compound, space group, case, functional, result
Si, "Fd-3m, no. 227", "cleavage along a (111) plane doped with In at Si sites, 1.95 In atoms/nm² (1 per 4 primitive surface cells), charge-neutral supercell, cleaved between atomic layers 2.36 Å apart", DFT-r2SCAN, "rigid separation energy (at a rigid opening of 2.2 Å) 2.873 J/m²; rigid separation energy (rigidly separated, far apart) 3.019 J/m²"
Al, "Fm-3m, no. 225", "cleavage along a (111) plane doped with Ca at Al sites, 3.63 Ca atoms/nm² (1 per 4 primitive surface cells), charge-neutral supercell, cleaved between atomic layers 2.30 Å apart", DFT-r2SCAN, "rigid separation energy (at a rigid opening of 2.2 Å) 1.491 J/m²; rigid separation energy (rigidly separated, far apart) 1.680 J/m²"
Cu, "Fm-3m, no. 225", "cleavage along a (111) plane doped with Ru at Cu sites, 4.52 Ru atoms/nm² (1 per 4 primitive surface cells), charge-neutral supercell, cleaved between atomic layers 2.06 Å apart", DFT-r2SCAN, rigid separation energy (at a rigid opening of 0.25 Å) 0.316 J/m²; rigid separation energy (at a rigid opening of 0.45 Å) 0.786 J/m²; rigid separation energy (at a rigid opening of 0.65 Å) 1.264 J/m²; rigid separation energy (at a rigid opening of 0.9 Å) 1.790 J/m²; rigid separation energy (at a rigid opening of 1.4 Å) 2.532 J/m²; rigid separation energy (at a rigid opening of 2.2 Å) 3.097 J/m²
Rh, "Fm-3m, no. 225", "(100) cleavage, cut across the 1.90 Å interlayer gap", DFT-r2SCAN, "rigid separation energy (at a rigid opening of 1.05 Å) 3.091 J/m²; rigid separation energy (at a rigid opening of 1.4 Å) 3.915 J/m²; rigid separation energy (at a rigid opening of 1.9 Å) 4.671 J/m²; rigid separation energy (at a rigid opening of 2.6 Å) 5.169 J/m²; rigid separation energy (at a rigid opening of 3.6 Å) 5.385 J/m²; rigid separation energy (rigidly separated, far apart) 5.440 J/m²"
Co, "P63/mmc, no. 194", "(10-10) cleavage, cut across the 1.42 Å interlayer gap", DFT-PBEsol, "rigid separation energy (at a rigid opening of 1.05 Å) 3.179 J/m²; rigid separation energy (at a rigid opening of 1.4 Å) 3.986 J/m²; rigid separation energy (at a rigid opening of 1.9 Å) 4.738 J/m²; rigid separation energy (at a rigid opening of 2.6 Å) 5.237 J/m²; rigid separation energy (at a rigid opening of 3.6 Å) 5.444 J/m²; rigid separation energy (rigidly separated, far apart) 5.484 J/m²"